| Crystal | Space group | Functional | Result |
|---|---|---|---|
| HgGeSe | Pmn21 | r2SCAN+rVV10 | mean Bader charge (Hg) 0.00 e; mean Bader charge (Ge) 0.66 e; mean Bader charge (Se) -0.66 e |
| HfPd5 | Cmmm | r2SCAN | electrons per atom (filled shells, Hf 5d) 2.6; band centre from the Fermi level (filled shells, Hf 5d) -3.32 eV; electrons per atom (filled shells, Pd 4d) 9.3; band centre from the Fermi level (filled shells, Pd 4d) -2.90 eV |
| La2Au4SnBi | P-3m1 | r2SCAN | shear modulus 22.0 GPa; Young's modulus 60.6 GPa; Poisson ratio 0.38; density 11.7 g/cm³; hydrostatic bulk modulus 79.8 GPa; universal anisotropy index 0.58 |
| monoclinic RbYCoCl6 | C2 | HSE06 | calculated band gap 4.60 eV |
| KTl2OsBr8 | P2/m | r2SCAN+rVV10 | mean Bader charge (K) 0.86 e; mean Bader charge (Tl) 0.72 e; mean Bader charge (Os) 1.17 e; mean Bader charge (Br) -0.43 e |
| β-MoB | Cmcm | r2SCAN | unscreened plasma energy of free electrons 6.86 eV; least unscreened plasma energy over polarisations 6.12 eV; plasmonic quality −ε1/ε2 at 633 nm 0.45; sunlight absorbed by an opaque piece 35 %; daylight through a 10 nm film 24 %; width of hyperbolic range 0.00 eV |
| ZrAu2 | P6/mmm | r2SCAN | nearest neighbours (Au–Au) 2.72 Å; nearest neighbours (Zr–Zr) 2.89 Å |
| orthorhombic LaBi3V4O16 | C222 | r2SCAN | energy above hull 3 meV/atom; cohesive energy 5.53 eV/atom; density 5.83 g/cm³; formation energy with spin-orbit coupling -2.333 eV/atom |
| tetragonal Dy2Cu2In | P4/mbm | r2SCAN | nearest neighbours (Cu–Cu) 2.53 Å; nearest neighbours (Dy–Cu) 2.87 Å; nearest neighbours (Cu–In) 2.99 Å |
| Nb4C3P | P63/mmc | r2SCAN | unscreened plasma energy of free electrons 3.73 eV; least unscreened plasma energy over polarisations 3.63 eV; lowest plasmon 22.53 eV; plasmonic quality −ε1/ε2 at 633 nm 0.28; sunlight absorbed by an opaque piece 39 %; daylight through a 10 nm film 18 % |
| LiAu3Sn4 | P63mc | r2SCAN | bulk modulus 72 GPa |
| rhombohedral Mn3TiP6Te2O24 | R3 | r2SCAN+U shifted to the HSE06 gap | onset of direct absorption at 1 per μm 2.91 eV; calculated onset above band gap 0.06 eV; onset of direct absorption at 10 per μm 3.47 eV; direct absorption at 589 nm 0.00 per μm; efficiency of an ideal solar cell 0.5 μm thick by direct absorption 5.0 % |